Simulation summary

adsorbate-free anatase TiO₂(101), etch step *OH + *OH → *O + H2O(g) (H2O forming from OH and a neighbouring OH; once the site has reacted with 2 HF), 1.16 nm² cell by rev-vdW-DF2//r2SCAN+rVV10 (remark: not checked against measurements; a better way to the gas may need less; the initial surface may have a lower form) → overall barrier (largest rise from any state to a later one, desorption included) 0.97 eV
cubic Si [Fd-3m], positive (interstitial-type) Frank partial with an La interstitial, Burgers vector 1/3⟨111⟩, line along ⟨110⟩, fault plane (111), core structure: 5/7 ring, with every atom fourfold, one defect per 15.4 Å of line by DFT-r2SCAN (remark: this method missed its lab check) → binding energy to the dislocation (positive if they attract, charge +1) 3.73 eV, binding energy to the dislocation (positive if they attract, charge 0) 3.76 eV
free-standing (011) slab of polar orthorhombic (Pca21) HfO₂ with 8 cation layers, polar axis c, with 1 × (O replaced by 2 F) on each face per 37 Å² cell by r2SCAN+rVV10 (remark: not checked against measurements; it may have no barrier to the lower form; only metastable) → mean cation Bader charge in cation layer 1 (counted from the polarization's positive face) 2.63 e, mean cation Bader charge in cation layer 2 (counted from the polarization's positive face) 2.67 e, mean cation Bader charge in cation layer 3 (counted from the polarization's positive face) 2.65 e, mean cation Bader charge in cation layer 4 (counted from the polarization's positive face) 2.66 e, mean cation Bader charge in cation layer 5 (counted from the polarization's positive face) 2.67 e, mean cation Bader charge in cation layer 6 (counted from the polarization's positive face) 2.66 e
α-cristobalite SiO₂(101) surface with 4.9 single silanol groups per nm², surface O atom (bonded to Si, and to B of the adsorbate; 0.3 Å below the adsorbate-free surface's top heavy atom) beside the adsorbed product of the step O-H* + B2H6 → O-B2H5* + H2, coverage 0.61 per nm² by r2SCAN on r2SCAN+rVV10 geometries (remark: the product may have lower forms) → Bader charge of O (ground state) -1.61 e, Bader charge of O (with the core hole, counting its charge) -0.91 e
hafnon (HfO₄Si), silicon vacancy (V_{Si}), charge -2, spin 1, about C2 symmetry, nucleus: Si with 4 O at 1.62 to 1.63 Å, 3.73 Å from the atom with the most spin, mean of 2 alike by DFT-HSE06 (remark: this charge is never the stable one; the isotropic part lacks core polarization) → principal ²⁹Si hyperfine value (smallest in size) -11.2 MHz, principal ²⁹Si hyperfine value (middle in size) -11.3 MHz, principal ²⁹Si hyperfine value (largest in size) -15.5 MHz
atomic O adsorbed on Si0.5Ge0.5(100), with OH on each dimer's Si and H on its Ge, on alternate sides of the row, coverage 0.82 per nm² by rev-vdW-DF2//r2SCAN+rVV10 (remark: not checked against measurements; one random arrangement of the alloy; a bond of the surface opens) → adsorption energy (negative if bound) -6.78 eV, adsorption energy (against half a free O2 molecule) -3.70 eV
amorphous Al₂O₃ with 7.2 OH/nm², reaction MoCl5 → MoCl4* + Cl* at a full inhibitor layer of pivalic acid (bound by tBuCOOH + OH* → C5H9O2* + H2O; 3.6 per nm²), 1.11 nm² cell, gas at 10 Pa by transition-state theory on optB88-vdW//r2SCAN+rVV10 (remark: not checked against measurements; from a constrained structure, not a true saddle; one patch of a glass that a learned potential made; the slab has a lower form; with estimated vibrations) → log10 of the rate constant of the reaction from the adsorbed state in s⁻¹ (400 °C) -17.2
non-crystalline GeO₂, reaction Ge-O + H2 → Ge-H + H-O of one molecule with one Ge-O bond, at one 1.77 Å bond picked for a low transition state and for a low product, with the attacked Ge bonded to 4 O, and the leaving O to 2 Ge at an angle of 114° to the bond, with the molecule beside it, before it reacts by r2SCAN+rVV10 (remark: a learned potential made the glass) → Bader charge of the attacked Ge 2.50 e, Bader charge of the leaving O -1.20 e, Bader charge of the molecule's attacking H 0.03 e, Bader charge of the transferred H -0.03 e
Cl substituting for Co at the coincidence interface of B20 CoSi(001) with Ti-terminated TiN(111), one solute atom per 1.15 nm², matched at 6:15 surface cells, rotated by 0°, TiN strained by 1.5% and -2.4% by DFT-PBEsol (remark: not checked against measurements; an idealized interface, with no sites tried inside the TiN; the interface was relaxed in a higher electronic state; the solute relaxes over 1 Å off that site) → segregation energy from a substitutional site in bulk CoSi (negative if bound) (most stable site) -3.79 eV
reaction of SiCl(CH₃)₃ with CH₃OH to form Si(CH₃)₃(OCH₃) and HCl in the gas phase by PW6B95-D3(BJ)//ωB97X-D3(BJ) (remark: the same calculation in ωB97M-V missed its lab check on activation energies) → activation enthalpy at 298 K (from separated reactants, singlet path) 93.3 kJ/mol
amorphous indium-gallium oxide (3:1 In:Ga), O atom (bonded to 3 In and 1 Ga; 2.72 Å from the defect) at an O vacancy holding one H (charge -1; as H on metal; the missing O was bonded to 3 In and 1 Ga; nearest metals In at 2.0 Å, Ga at 2.1 Å, In at 2.5 Å, In at 3.3 Å and In at 3.6 Å) by HSE06 on r2SCAN geometries (remark: such values missed their lab check; a learned potential made the glass; it may ionize in a larger cell; metals trap two of the electrons, and in HSE06 such forms are almost never as stable as charge +1; includes a lasting rearrangement of the glass) → quadrupole coupling C_Q of ¹⁷O -2.95 MHz
3 ML film of MoS₂ with layer sequence (AbA)(BcB)(CaC), sites lettered from the bottom, anions in capitals by r2SCAN+rVV10 (remark: not checked against measurements) → mean electrostatic potential at layer 2's atoms minus layer 1's (from the bottom) -46.9 mV, electron transfer upward from layer 1 to layer 2 1.67 ×10¹² cm⁻², mean electrostatic potential at layer 3's atoms minus layer 2's (from the bottom) -61.9 mV, electron transfer upward from layer 2 to layer 3 1.78 ×10¹² cm⁻²
As-site-doped GaAs (F-43m) with 6.9×10²⁰ Si atoms per cm³ (3.12% of that sublattice), periodic array of neutral dopants, at the undoped r2SCAN lattice by DFT-r2SCAN (remark: the same calculation in HSE06 missed its lab check) → change from spin-orbit coupling in the optical effective mass (undoped host with as many holes in rigid bands) 23 %
a-InGaZnO (In:Ga:Zn = 1:3:2), Zn atom (bonded to 4 O; 3.36 Å from the defect) at interstitial H (charge -1; as H on metal; nearest metals Zn at 1.7 Å, Zn at 2.1 Å, Ga at 2.5 Å, In at 3.2 Å and Zn at 3.4 Å) by DFT-r2SCAN (remark: not checked against measurements; a learned potential made the glass; usually not the lowest form at this charge; without the cell's charged background, about 0.2 eV higher per unit of positive charge; with the core hole its sign may differ) → initial-state Zn 1s binding-energy shift (relative to its element's mean in the defect-free film) 0.27 eV, initial-state Zn 1s binding-energy shift (relative to the same atom without the defect) -0.10 eV
underdense amorphous InGaZnO₄ of density 5.53 g/cm³, In atom (bonded to 6 O; 3.51 Å from the defect) at an O vacancy holding one H (charge -1; as H on metal; the missing O was bonded to 2 In and 1 Zn; nearest metals In at 2.0 Å, In at 2.1 Å, Zn at 2.7 Å, Zn at 3.5 Å and In at 3.6 Å) by HSE06 on r2SCAN geometries (remark: such values missed their lab check, which had only other elements; a learned potential made the glass; it may ionize in a larger cell; metals trap two of the electrons, and in HSE06 such forms are almost never as stable as charge +1) → quadrupole coupling C_Q of ¹¹⁵In -162 MHz
4H-SiC [P63mc], vacancy of Si next to interstitial F, 4H polytype, charge -2, spin 1/2, on the quasi-cubic site of Si, about Cs symmetry, nucleus: Si with 4 C at 1.83 to 1.90 Å, 1.83 Å from the atom with the most spin by DD-PBE0 on HSE06 geometries → net spin on the atom (in its Voronoi cell) 0.017 electrons